r2SCAN+D3(BJ) gives Nb$_2$SeTe$_5$Zr (P3m1) an E$_f$ of -0.72 eV/atom.

LDA predicts that Ta3C2 (Cmcm) (remark: doubtful: it includes the strain energy of another functional's geometry) has an E$_f$ of -0.56 eV/atom.

OFR2 gives PdSnTi$_6$ (P3) (remark: doubtful: it includes the strain energy of another functional's geometry) an E$_f$ of -0.35 eV/atom.

r2SCAN+D3(BJ) gives Al$_2$AsGaInP$_3$ (Pm) (remark: doubtful: it includes the strain energy of another functional's geometry) an E$_f$ of -0.54 eV/atom.

r2SCAN+rVV10 predicts that Pd9HfPb2 (P-3m1) (remark: doubtful: it includes the strain energy of another functional's geometry) has an E$_f$ of -0.52 eV/atom.

LDA predicts that Cl$_4$FFeK$_2$ (P4/mmm) (remark: not the ground state; doubtful: it includes the strain energy of another functional's geometry) has an E$_f$ of -1.76 eV/atom.

r2SCAN+D3(BJ) gives HgInPTe (R3m) (remark: doubtful: it includes the strain energy of another functional's geometry) an E$_f$ of -0.23 eV/atom.

r2SCAN gives V3Cr4 (R-3) (remark: doubtful: a missing or small moment may come from starting with too little spin, or none) an E$_f$ of 0.07 eV/atom.

HSE06 predicts that La5ScSb6 (C2/m) (remark: doubtful: it includes the strain energy of another functional's geometry) has an E$_f$ of -1.42 eV/atom.

PBEsol predicts that Pb$_4$ScTiZr$_4$ (P4/m) has an E$_f$ of -0.21 eV/atom.

HSE06+D3(BJ) gives C$_8$O$_4$Se$_2$ (Pca2$_1$) (remark: doubtful: it includes the strain energy of another functional's geometry) an E$_f$ of 0.02 eV/atom.

r2SCAN+rVV10 gives HfMoS$_6$Sn (P3m1) an E$_f$ of -1.00 eV/atom.

optB88-vdW gives HgMgTe$_2$ (C2/c) (remark: doubtful: it includes the strain energy of another functional's geometry) an E$_f$ of -0.45 eV/atom.

MS0 gives Ba$_2$CoCuN (P4/mmm) an E$_f$ of -0.17 eV/atom.

PBEsol gives Cd$_2$Hg$_2$S$_2$SeTe (P4/mmm) an E$_f$ of -0.20 eV/atom.

PBEsol+D4 gives CeP$_5$ (P2$_1$/m) (remark: doubtful: it includes the strain energy of another functional's geometry) an E$_f$ of -0.57 eV/atom.

HSE06+D3(BJ) predicts that Hf$_2$NbTe$_6$ (P$\bar{3}$1c) (remark: doubtful: it includes the strain energy of another functional's geometry) has an E$_f$ of -0.76 eV/atom.

r2SCAN+D3(BJ) predicts that BiGaIn$_2$Te$_6$ (Cm) has an E$_f$ of -0.32 eV/atom.

r2SCAN gives PbRb$_2$S$_2$ (Ibam) an E$_f$ of -1.00 eV/atom.

SevenNet-0 (machine-learned potential) gives La4PS7 (P-4m2) an E$_f$ of -1.70 eV/atom.

GAM gives Cd$_2$MgTe$_4$Zn (P$\bar{4}$2m) an E$_f$ of -0.38 eV/atom.

HSE06 gives TaTi$_2$W$_6$ (C2/m) an E$_f$ of -0.04 eV/atom.

MACE-MPA-0 (machine-learned potential) gives Ba$_3$O$_2$P$_2$Se$_6$ (P$\bar{3}$m1) an E$_f$ of -1.54 eV/atom.

PET-MAD-S 1.6 (machine-learned potential) gives Al$_3$In$_3$P$_5$Sb (P3m1) an E$_f$ of -0.44 eV/atom.